First-principles data

K3NaC4N4 [Fmm2] by DFT-r2SCAN → average bond length from K to its 8 closest atoms 3.049 Å